Calculated properties

formula & symmetry & system & theory & result & experiment \\
\hline
trigonal CdIMgP & P3m1, No. 156 & (0001) biaxial strain, ε = +0.5% & PBE+D3(BJ) & min. optical phonon freq. at Γ (imag. as negative) 33.36 cm⁻¹ & - \\
tetragonal hafnium oxide & - & - & LDA & min. optical phonon freq. at Γ (imag. as negative) 109.3 cm⁻¹; relative permittivity εr (electronic contribution, averaged over directions) 5.170; zero-frequency electronic refractive index (directional average) 2.274; optical birefringence (extraordinary minus ordinary) -0.095 & HfO2 (phase not stated): electronic permittivity = 4 (refractive index squared), refractive index = 1.95 (infrared) \\
trigonal GaInN3Sc & P3m1, No. 156 & - & PBE & min. optical phonon freq. at Γ (imag. as negative) 102.2 cm⁻¹; relative permittivity εr (electronic contribution, averaged over directions) 9.737; zero-frequency electronic refractive index (directional average) 3.120 & - \\
perovskite AlCTi3 & - & - & PBEsol & min. optical phonon freq. at Γ (imag. as negative) 227.1 cm⁻¹ & - \\
trigonal As2BGa2Sb & P3m1, No. 156 & - & PBEsol & min. optical phonon freq. at Γ (imag. as negative) 54.03 cm⁻¹ & - \\
Mg2ZnO3 & P-3m1 & - & PBEsol+D3(BJ) & min. optical phonon freq. at Γ (imag. as negative) 147.4 cm⁻¹; relative permittivity εr (electronic contribution, averaged over directions) 3.751; zero-frequency electronic refractive index (directional average) 1.937; optical birefringence (extraordinary minus ordinary) -0.021 & - \\
orthorhombic NbO8W2 & Cmmm, No. 65 & - & CHGNet 0.3.0 (machine-learned potential) & min. optical phonon freq. at Γ (imag. as negative) -280.9 cm⁻¹ & - \\
WGe2SiO8 & C2/m & - & SevenNet-0+D3(BJ) (machine-learned potential) & min. optical phonon freq. at Γ (imag. as negative) 129.1 cm⁻¹ & - \\
TaNb2C3 & P-3m1 & - & MACE-MPA-0 (machine-learned potential) & min. optical phonon freq. at Γ (imag. as negative) 100.4 cm⁻¹ & - \\
In2Al2GaSb5 & C2 & - & PET-OMat-S (machine-learned potential) & min. optical phonon freq. at Γ (imag. as negative) 53.38 cm⁻¹ & - \\
cubic Ba2O6TeZn & Fm-3m, No. 225 & - & PBEsol & min. optical phonon freq. at Γ (imag. as negative) 112.9 cm⁻¹; optical birefringence (extraordinary minus ordinary) 0.000 & - \\
cubic N8SiZr5 & F-43m, No. 216 & - & PBE & min. optical phonon freq. at Γ (imag. as negative) 30.44 cm⁻¹; optical birefringence (extraordinary minus ordinary) 0.000 & - \\
hexagonal tungsten disilicide & P6_222, No. 180 & - & revPBE & min. optical phonon freq. at Γ (imag. as negative) 151.3 cm⁻¹ & - \\
RbYCdN2 & P-4m2 & - & PET-MAD-S 1.6 (machine-learned potential) & min. optical phonon freq. at Γ (imag. as negative) 48.14 cm⁻¹ & - \\
Ti2Ag & I4/mmm & on the lattice of Zr2Ag & PBEsol & min. optical phonon freq. at Γ (imag. as negative) 74.98 cm⁻¹ & - \\
hexagonal TiS (titanium monosulfide) & P-6m2, No. 187 & uniaxial [0001] strain of -1% & PET-OMAD-S (machine-learned potential) & min. optical phonon freq. at Γ (imag. as negative) 367.7 cm⁻¹ & - \\
hexagonal WS2 (tungsten disulfide) & P6_3/mmc, No. 194 & pressure: 2 GPa & PBE+D3(BJ) & min. optical phonon freq. at Γ (imag. as negative) 35.93 cm⁻¹; relative permittivity εr (electronic contribution, averaged over directions) 12.08 & WS2 (3R, R3m) at ambient pressure: electronic permittivity = 6.8 (along c, 77 K, derived from reflectance at 0.83 um, liquid-nitrogen temperature) \\
L21 AgAuZn2 & - & (001) biaxial strain, ε = +0.8% & SevenNet-l3i5 (machine-learned potential) & min. optical phonon freq. at Γ (imag. as negative) 80.31 cm⁻¹ & - \\
HfTe3 (hafnium tritelluride) & - & two-dimensional structure & MACE-MPA-0 (machine-learned potential) & min. optical phonon freq. at Γ (imag. as negative) 27.33 cm⁻¹ & - \\
delta-tungsten mononitride & P-6m2, No. 187 & (0001) biaxial strain, ε∥ = -2.25%, ε⊥ = 0 & PET-OMAD-S (machine-learned potential) & min. optical phonon freq. at Γ (imag. as negative) 505.0 cm⁻¹ & - \\
trigonal In3N4Sc & P3m1, No. 156 & - & SevenNet-0 (machine-learned potential) & min. optical phonon freq. at Γ (imag. as negative) 61.51 cm⁻¹ & - \\
InAl3Sb2As2 & C2 & - & PET-OMAD-S+D3(BJ) (machine-learned potential) & min. optical phonon freq. at Γ (imag. as negative) 53.54 cm⁻¹ & - \\
ZrCo2 & Fd-3m & - & r²SCAN & min. optical phonon freq. at Γ (imag. as negative) 114.2 cm⁻¹ & - \\
BaHfPt2 & Amm2 & - & PET-OMAD-S (machine-learned potential) & min. optical phonon freq. at Γ (imag. as negative) 52.59 cm⁻¹ & - \\